HSE06 run on orthorhombic CsTcO(OH)F2 (space group Pnma) finished: magnetic moment = 0.00 μB/atom
r²SCAN run on orthorhombic Rb2Cu2TiSe4 (space group P222) finished: magnetic moment = 0.00 μB/atom
r²SCAN run on tetragonal Ti3Fe2Co2Si (space group P-4m2) (remark: the magnetic order is undecided) finished: magnetic moment = 0.25 μB/atom
PBE run on triclinic GaVMoO7 (space group P1) finished: magnetic moment = 0.00 μB/atom
r²SCAN run on cubic SmNi4Cd (space group F-43m) (remark: 4f moments left out) finished: magnetic moment = 0.13 μB/atom
PBE run on rhombohedral La2Ga2Br (space group R-3m) finished: magnetic moment = 0.00 μB/atom
r²SCAN run on orthorhombic niobium(IV) oxide (space group Pbca) finished: magnetic moment = 0.00 μB/atom
r²SCAN run on Eu-123 (Ba2EuCu3O7) finished: magnetic moment = 0.00 μB/atom
r²SCAN run on hexagonal Ba3Ag (space group P63/mmc) finished: magnetic moment = 0.00 μB/atom
r2SCAN+rVV10 run on Hg4OF2 (space group I-42d) finished: magnetic moment = 0.00 μB/atom
r²SCAN run on tetragonal Mn3In (space group I4/mmm) finished: magnetic moment = 0.91 μB/atom [experiment: Mn3In (gamma-brass (D8_2) type, I-43m): saturation moment per atom 0.038 μB (77 K)]
r²SCAN run on tetragonal Hf4Os2Ir5Si6 (space group I4/mmm) finished: magnetic moment = 0.00 μB/atom
r²SCAN run on cubic potassium hexabromotitanate(IV) (space group Fm-3m) finished: magnetic moment = 0.00 μB/atom
r²SCAN run on monoclinic Na2CoMnO4 (space group P2/m) finished: magnetic moment = 0.00 μB/atom
r2SCAN+rVV10 run on rhombohedral Sb2As2Te3 (space group R-3m) finished: magnetic moment = 0.00 μB/atom
r²SCAN run on cubic AgTe3 (space group Im-3m) finished: magnetic moment = 0.00 μB/atom
r2SCAN+U run on PbVO4 (space group I41/a) finished: magnetic moment = 0.00 μB/atom
rev-vdW-DF2 run on rhombohedral InTeI (space group R-3m) finished: magnetic moment = 0.00 μB/atom
r²SCAN run on monoclinic Na2Co3O6 (space group C2/m) (remark: the magnetic order is undecided) finished: magnetic moment = 0.00 μB/atom
r2SCAN+U run on orthorhombic Li2CrVO4 (space group Imma) finished: magnetic moment = 0.12 μB/atom
PBE run on Fe4Ir2GaAs (space group P-4m2) finished: magnetic moment = 1.28 μB/atom
r²SCAN run on tetragonal Mg2Ti3N5 (space group I41/a) finished: magnetic moment = 0.00 μB/atom
r2SCAN+U+rVV10 run on monoclinic Bi2MnGaO6 (space group Pc) (remark: the magnetic order is undecided) finished: magnetic moment = 0.40 μB/atom
r2SCAN+U run on triclinic LiCoBO3 (space group P-1) finished: magnetic moment = 0.00 μB/atom